Formula; Case; Functional; Remark; Result
unsupported 16-cation-layer HfO₂ (100) slab cleaved from the tetragonal P42/nmc phase; indexed on a 3.6 × 3.6 × 5.2 Å cell, bare; r2SCAN+rVV10; not checked against measurements; "vertical distance from cation layer 1 to cation layer 2, counted from the surface and averaged over the upper and lower faces 1.188 Å; vertical distance from cation layer 2 to cation layer 3, counted from the surface and averaged over the upper and lower faces 2.401 Å; vertical distance from cation layer 3 to cation layer 4, counted from the surface and averaged over the upper and lower faces 1.422 Å; vertical distance from cation layer 4 to cation layer 5, counted from the surface and averaged over the upper and lower faces 2.093 Å; vertical distance from cation layer 5 to cation layer 6, counted from the surface and averaged over the upper and lower faces 1.600 Å; vertical distance from cation layer 6 to cation layer 7, counted from the surface and averaged over the upper and lower faces 1.921 Å"
unsupported 2-cation-layer ZrO₂ (110) slab cleaved from the tetragonal P42/nmc phase; indexed on a 3.6 × 3.6 × 5.2 Å cell, in-plane lattice relaxed, with areas as cut, bare, held to its symmetry; r2SCAN+rVV10; "not checked against measurements; the film left that phase as it relaxed, and what it became depends on the search"; vertical distance from cation layer 1 to cation layer 2, counted from the surface and averaged over the upper and lower faces 2.720 Å
a free-standing (001) film of 3 cation layers cut from polar orthorhombic (Pca21) Hf0.5Zr0.5O2; polar axis c, Hf and Zr in alternate planes, with 2 H2O taken up on each face and 1 × (H⁺ taken off on the positive face and H⁺ added on the negative face) per 26 Å² cell; r2SCAN+rVV10; not checked against measurements; "separation of cation layers 1 and 2 (layer 1 at the face with positive polarization charge) 2.534 Å; separation of cation layers 2 and 3 (layer 1 at the face with positive polarization charge) 2.511 Å"